When Ta2NiOs2Rh (Pmma) is calculated with GGA-PBEsol, the formation energy from the elements is -0.33 eV/atom.